DFT results

low-density non-crystalline InGaZnO4 (mass density 4.75 g/cm³), Ga atom (neighbours O at 1.79, 1.85, 1.86 and 1.94 Å; nearest metal Zn at 2.76 Å; 1.73 Å from the defect) at an O vacancy (charge +2; the missing O was bonded to 2 In and 1 Ga; nearest metals Ga at 1.7 Å, In at 2.5 Å, In at 2.7 Å, Zn at 3.1 Å and In at 3.4 Å)
functional: HSE06 on r2SCAN geometries
remark: such values missed their lab check; a learned potential made the glass
quadrupole coupling C_Q of ⁷¹Ga: 25.5 MHz
field-gradient asymmetry η: 0.47

second transition state in the aqueous cleavage of the Sn-O bond of Sn(OH)3-OSi(OH)3 (a cluster model of a silicate of Sn) by H2O2 (keeping its O-O bond), 3 further explicit waters, etchant at 1 mol/L, a path on which the metal first binds the new group; at this point: 2 H transfers
functional: ωB97M-V/SMD//B3LYP-D4
Sn-O Wiberg bond order (bond to the leaving group): 0.39
intrinsic atomic orbital charge on the central Sn: 1.93 e
intrinsic atomic orbital charge on the leaving O: -0.97 e

the reaction Ti(NH)F2* + H* → Ti(NH)F* + HF* on N/Ti-terminated TiN(100)
functional: optB88-vdW//rev-vdW-DF2
remark: the same calculation in rev-vdW-DF2 missed its lab check; freeing the products takes more than this barrier; a reactant or product has no intact minimum
activation barrier from the separately adsorbed reactants: 1.98 eV

monoclinic HfO2, interstitial gold atom, charge 0, spin 1/2, about C1 symmetry, nucleus: Hf with 7 O at 2.03 to 2.29 Å, 4.39 Å from the atom with the most spin
functional: DD-PBE0 on HSE06 geometries
remark: hardly checked against measurements for such a metal; this charge is never the stable one; the isotropic part lacks core polarization
isotropic ¹⁷⁷Hf hyperfine coupling a: 29.2 MHz
axial ¹⁷⁷Hf hyperfine coupling b (A∥ = a + 2b): 1.53 MHz

Co (space group P6_3/mmc), Mg substituting for Co at an ⟨a⟩-type edge dislocation on the prismatic plane, slip vector 1/3⟨11-20⟩, slip plane (1-100), dislocation line parallel to [0001], linear defect density 1 per 8.2 Å
functional: r2SCAN on RPBE geometries
remark: this method missed its lab check in other metals; this method wrongly puts fcc cobalt below hcp
binding energy to the dislocation (positive if they attract): 1.62 eV

gas-phase dissociation Sb(SiMe3)3⁺ → Sb(SiMe3)2 + SiMe3⁺
functional: ωB97M-V//ωB97X-D3(BJ)
remark: not checked against measurements
dissociation energy at 0 K: 2.20 eV

Si0.5Ge0.5(100) 2×1 with a single F bonded to each dimer atom, etch step (*Si)GeF3 + F(g) → *Si• + GeF4(g) (F• breaking the last Ge-Si back bond, from the Ge side; once the site has reacted with 2 F2), site with one Ge atom initially bonded to three F (1.70, 1.74, 1.75 Å) and one Si (2.38 Å), 1.22 nm² surface cell
functional: RPBE//r2SCAN+rVV10
remark: not checked against measurements; one random arrangement of the alloy
reaction energy (from the separated reactants to the separated products): -3.77 eV

clean (111) surface of copper, reaction [C4H10O3P]* + Ru(dmbd)(CO)3 → [C4H10O3P]Ru(dmbd)(CO)2* + CO (Ru(dmbd)(CO)3 = tricarbonyl(2,3-dimethylbutadiene)ruthenium) at a full inhibitor layer of butylphosphonic acid (bound by BuPO3H2 → PC4H10O3* + ½ H2; 5.4 per nm²), less one molecule per cell,, 1.48 nm² surface unit cell, gas-phase pressure of 10 Pa
functional: transition-state theory on rev-vdW-DF2//r2SCAN+rVV10
remark: not checked against measurements; from a constrained structure, not a true saddle; the final products' energy is unknown; the reference layer relaxed to a lower form; with estimated vibrations
log10 of the net rate per site in s⁻¹, ignoring competing reactions (150 °C): -43.2
log10 of the net rate per site in s⁻¹, ignoring competing reactions (250 °C): -35.6
log10 of the net rate per site in s⁻¹, ignoring competing reactions (350 °C): -30.4

the aqueous cleavage of the Si-N bond of SiCl(OH)2-NHSiH3 (a cluster model of nitride with leftover Cl) by OH⁻, 3 further explicit waters, etchant at 1 mol/L, associative path
functional: LC-ωPBE-D3(BJ)/SMD//B3LYP-D4
remark: this method missed its lab check; the change with temperature is unreliable; a lower path may exist; ωB97M-V's Si-N barriers are far below those from measured etch rates
log10 of the Eyring rate per bond in s⁻¹ (80 °C, 1 mol/L of etchant): 2.6

amorphous SiO2 with 4.1 OH per 100 Å² of surface, HfCl4 adsorbed on a full inhibitor layer of butylphosphonic acid (bound by BuPO3H2 + OH* → PC4H10O3* + H2O; 3.4 per nm²), less one molecule per cell,, surface cell area 1.45 nm²
functional: transition-state theory on rev-vdW-DF2//r2SCAN+rVV10
remark: not checked against measurements; one patch of a glass that a learned potential made; the slab has a lower form; with estimated vibrations
Arrhenius activation energy of molecular desorption (250 °C): 2.00 eV
log10 of the rate constant of molecular desorption in s⁻¹ (150 °C): -5.8
log10 of the rate constant of molecular desorption in s⁻¹ (250 °C): -1.3
log10 of the rate constant of molecular desorption in s⁻¹ (350 °C): 1.8

anti-aligned HfSe2 bilayer with a lateral offset midway between those of AbC AcB and AbC BaC stacking, 4 GPa out-of-plane compression, bottom-to-top site notation, anions capitalized
functional: HSE06-D3(BJ) on r2SCAN+rVV10 geometries
remark: not checked against measurements; sensitive to the layer spacing, which this method didn't relax
energy (enthalpy) relative to AbC AcB stacking: 46.04 meV per unit cell

gas-phase dissociative ionization e⁻ + ZnEt2(OH2) → ZnEt(OH2) + C2H5⁺ + 2 e⁻
functional: PBE0-D3(BJ)//ωB97X-D3(BJ)
remark: not checked against measurements
thermochemical threshold energy at 0 K: 10.92 eV

gas-phase reaction [ZnMe(NMe2)]2 → 2 ZnMe(NMe2)
functional: PBE0-D3(BJ)
remark: not checked against measurements
dissociation enthalpy at 298 K: 122.2 kJ/mol
reaction entropy at 298 K and 1 bar: 173 J/(mol K)

interstitial hydrogen in amorphous indium tin zinc oxide (In:Sn:Zn = 3:1:2), one H–Zn bond (1.75 Å) and one H–In bond (2.37 Å), first O neighbour of H at 2.25 Å, defect in the 0 charge state
functional: DFT-r2SCAN
remark: a learned potential made the glass
Bader charge of H: -0.12 e

interstitial hydrogen in amorphous indium gallium zinc oxide (In:Ga:Zn = 1:1:4), model 5 (156 atoms/cell), Fermi level at E_C, reservoir ½H2
functional: DFT-r2SCAN
remark: a learned potential made the glass; not checked against measurements
formation energy at the most stable site (charge +1): -1.12 eV
formation energy at the most stable site (charge -1, counting only the hydride at -1): 0.79 eV

β-Si3N4 (space group P6_3/m), carbon substitutional on silicon, charge -3, spin 1/2, about C1 symmetry, nucleus: Si with 4 N at 1.72 to 1.77 Å, 2.92 Å from the atom with the most spin
functional: DFT-HSE06
remark: this charge is never the stable one; the isotropic part lacks core polarization
principal ²⁹Si hyperfine value (smallest in size): -21.6 MHz
principal ²⁹Si hyperfine value (middle in size): -22.3 MHz
principal ²⁹Si hyperfine value (largest in size): -29.0 MHz